Calculations on a free-standing (201) film of 7 cation layers cut from antipolar orthorhombic (Pbca) ZrO2 (indexed on a 10.1 × 5.3 × 5.1 Å cell, bare) with r2SCAN+rVV10 (remark: the same calculation in HSE06 missed its lab check; the k-mesh can miss a band edge) yield an ionization energy (IE) from the bulk VBM to the mean vacuum level of the two faces of 6.35 eV.

Calculations on a freestanding HfO2 membrane with (011) faces and 8 cation layers, derived from the monoclinic P21/c polymorph (+3% equibiaxial strain, adsorbate-free) with HSE06 on r2SCAN+rVV10 geometries (remark: not checked against measurements; the k-mesh can miss a band edge) yield an E_vac − E_VBM averaged over both surfaces of 7.03 eV, an electron affinity referenced to the mean vacuum level of the two surfaces of 1.72 eV and a calculated band gap Eg (counting any surface states) of 5.3 eV.

With r2SCAN+rVV10, we obtain for a free-standing (100) film of 8 cation layers cut from tetragonal (P42/nmc) Hf0.5Zr0.5O2 (indexed on a 3.6 × 3.6 × 5.2 Å cell, Hf and Zr in alternate planes, 1×2 cell, bare) (remark: not checked against measurements; the film left that phase as it relaxed, and what it became depends on the search; the k-mesh can miss a band edge) an E_vac − E_VBM averaged over both surfaces of 5.97 eV, an electron affinity referenced to the mean vacuum level of the two surfaces of 1.93 eV and a calculated band gap Eg (counting any surface states) of 4.0 eV.